{"compound": "the reaction HCOOH* → HCO* + OH* on Mo(110) precovered with 1.7 PhEt per nm²", "system": "1.75 nm² cell, PhEt: ethylbenzene", "method": "harmonic transition-state theory on rev-vdW-DF2", "remark": "this method missed its lab check on clean surfaces' barriers; the search may have missed a lower arrangement of the layer; any barrier to entering the layer is left out", "log10 of the reactive uptake coefficient at 300 °C, excluding site blocking by the layer": 0.0}
{"compound": "the reaction HCN* → CH* + N* on Ru(0001) precovered with 7.9 F per nm²", "system": "1.02 nm² cell", "method": "harmonic transition-state theory on rev-vdW-DF2", "remark": "this method missed its lab check on clean surfaces' barriers; the layer rearranges into a higher form than its reference, and a lower one may exist; the barrier may be too low, as DFT didn't follow the whole path; any barrier to entering the layer is left out", "log10 of the reactive uptake coefficient at 300 °C, excluding site blocking by the layer": -0.8}